{"formula": "La2SeS3", "sg": "Imm2", "xc": "r2SCAN", "mean electron effective mass [m_e]": 0.49}
{"formula": "Ge2BiGaSe5", "sg": "Cm", "xc": "HSE06", "mean electron effective mass [m_e]": 0.43}
{"formula": "WLu2O6", "sg": "I-42m", "xc": "TASK", "mean electron effective mass [m_e]": 3.13}
{"formula": "AlB2N2P", "sg": "I-4m2", "xc": "PBEsol", "mean electron effective mass [m_e]": 0.33}
{"formula": "Ag2LiAsTe2Se2", "sg": "C2", "xc": "EV93", "remark": "doubtful", "mean electron effective mass [m_e]": 0.51}
{"formula": "Al2AgCuSe4", "sg": "I-4", "xc": "r2SCAN", "mean electron effective mass [m_e]": 0.16}
{"formula": "SrLi2Na2P2", "sg": "R-3m", "xc": "SG4", "mean electron effective mass [m_e]": 0.38}
{"formula": "AlScCu2Cl8", "sg": "C2", "xc": "r2SCAN", "remark": "doubtful", "mean electron effective mass [m_e]": 5.63}
{"formula": "RbNaZnO2", "sg": "C2/c", "xc": "r2SCAN", "mean electron effective mass [m_e]": 0.34}
{"formula": "Zn2HgCdTe4", "sg": "P-42m", "xc": "PBEsol", "mean electron effective mass [m_e]": 0.04}
{"formula": "Au3LiNa2C6", "sg": "R32", "xc": "HISS", "mean electron effective mass [m_e]": 0.32}
{"formula": "ZnCd3As4P4", "sg": "P1", "xc": "r2SCAN", "mean electron effective mass [m_e]": 0.26}
{"formula": "Mg3BeTeS3", "sg": "Cm", "xc": "v2-sregTM", "mean electron effective mass [m_e]": 0.29}
{"formula": "Ga2In3AsSb4", "sg": "Imm2", "xc": "HSE06", "remark": "doubtful: the gap is so narrow that the bands may be inverted", "mean electron effective mass [m_e]": 0.02}
{"formula": "Ag2CaSiSTe3", "sg": "Cm", "xc": "r2SCAN", "mean electron effective mass [m_e]": 0.22}
{"formula": "MgAg2GeTe4", "sg": "I-4", "xc": "PBEsol", "remark": "doubtful: the gap is so narrow that the bands may be inverted", "mean electron effective mass [m_e]": 0.04}
{"formula": "W2InScO8", "sg": "P-3m1", "xc": "PBEsol", "mean electron effective mass [m_e]": 1.18}
{"formula": "InCsS2", "sg": "I4/mcm", "xc": "PBEsol", "mean electron effective mass [m_e]": 0.29}
{"formula": "SrAlGaB2O7", "sg": "R3", "xc": "EV93", "mean electron effective mass [m_e]": 0.59}
{"formula": "GaIrTiZn", "sg": "F-43m", "xc": "r2SCAN", "mean electron effective mass [m_e]": 1.60}
{"formula": "Ga2Rb2SeTe3", "sg": "C2", "xc": "PBEsol", "mean electron effective mass [m_e]": 0.27}
{"formula": "MgKAsCl6", "sg": "P312", "xc": "LMBJ", "remark": "doubtful", "mean electron effective mass [m_e]": 3.28}
{"formula": "ZnYSbS", "sg": "R-3m", "xc": "r2SCAN+D3(BJ)", "mean electron effective mass [m_e]": 0.11}
{"formula": "CaSrSb", "sg": "I4/mmm", "xc": "r2SCAN+rVV10", "remark": "doubtful", "mean electron effective mass [m_e]": 0.27}